[DFT-r2SCAN] C [Fd-3m], S_i migration, diamond-cubic, q=0: Em (3D) = 3.99 eV
[DFT-HSE06] Al2O3 [C2/m], Ga_i migration, θ-phase, q=+1: migration energy along [0 1 0] = 0.62 eV
[DFT-r2SCAN] Nb [Im-3m], diffusion of the Si_Nb-V_Nb complex, bcc: Em (3D) = 0.98 eV, highest transition-state energy among solute hops = 0.98 eV, Ea for diffusion = 3.27 eV, single-vacancy formation energy = 2.82 eV, dopant–vacancy binding energy (positive for a bound pair) = 0.53 eV
[DFT-HSE06] Y2O3 [Ia-3], diffusion of the In_Y-V_Y complex, bixbyite, q=-3: Em (3D) = 2.48 eV, highest transition-state energy among solute hops = 2.08 eV
[RPA+ on HSE06's orbitals] Si, diffusion of the Bi_Si-V_Si complex, diamond-cubic, q=-1, unpaired electrons: 2 (remark: If the spin changes on the way, to 0 unpaired electrons, the barrier in r2SCAN could be as low as 1.65 eV; If the spin changes on the way, to 0 unpaired electrons, the barrier in HSE06 could be as low as 1.52 eV; The program warned of gap_may_close and lost_moment; this method missed its lab check): Em (3D) = 1.78 eV
[CCSD(T) embedded in RPA+] GeO2, Ge diffusion via vacancies, rutile, q=-4 (remark: not checked against measurements): barrier height for a single migration step of 3.43 Å (second-shortest distance) = 3.06 eV
[DFT-HSE06] SiC, diffusion of the Sb_Si-V_Si complex, 3C, q=+1, unpaired electrons: 2 (remark: this method missed its lab check): Em (3D) = 6.45 eV
[r2SCAN on a learned potential's paths] α-MoSi2 [I4/mmm], Si migration by the interstitial mechanism, path: the easiest: Em = 0.36 eV
[DFT-HSE06] BAs, Br migration by the interstitial mechanism, zinc-blende, charge +1 (remark: this method missed its lab check): Em (3D) = 1.23 eV
[RPA+ on HSE06's orbitals] Ga2O3, Ge_i migration, β-phase, q=+4 (remark: In r2SCAN a form with the displaced host atom further from the guest, or the host further rearranged, lies up to 0.1 eV below the lowest compact form; r2SCAN's value in the smaller cell, where this and the later corrections are taken, differs from the larger cell's by 0.27 eV; this method missed its lab check): migration energy along the [0 0 1] direction = 0.89 eV
[DFT-r2SCAN] BN [P63/mmc], La migration by the interstitial mechanism, hexagonal, charge +3: E_mig within the (0 0 1) plane = 0.13 eV
[DFT-HSE06] SrTiO3, Mo_i migration, tetragonal, q=+6 (remark: In r2SCAN a form with the displaced host atom further from the guest, or the host further rearranged, lies up to 0.1 eV below the lowest compact form; this method missed its lab check): Em (3D) = 3.20 eV
[DFT-r2SCAN] ordered Hf0.5Zr0.5O2, He_i migration, ordered ferroelectric, q=0 (remark: this method missed its lab check): E_mig (within the (0 1 0) plane) = 1.40 eV
[DFT-HSE06] Ge, As_i migration, diamond-cubic, q=0, unpaired electrons: 1: Em (3D) = 0.12 eV
[DFT-r2SCAN] ordered In0.5Ga0.5As [P-4m2], Co_i migration, ordered zinc-blende, q=+1, unpaired electrons: 2 (remark: The search reached its limit of time before it had tried every likely hop, so a lower path is likelier than usual): E_mig within the (0 0 1) plane = 0.22 eV, activation barrier for 3D migration (upper bound) = 0.40 eV
[DFT-HSE06] WSe2 [P63/mmc], interstitial vanadium diffusion, bulk 2H, q=+2, unpaired electrons: 3 (remark: r2SCAN's barrier changed by -0.15 eV from the smaller supercell to the larger, so it may not be converged in the cell's size; In r2SCAN, at the lowest form or the saddle, the supercell's whole layers have slid past each other by 0.3 Å, which one atom in a real crystal can't cause, so the real barrier may differ): E_mig within the (0 0 1) plane = 1.31 eV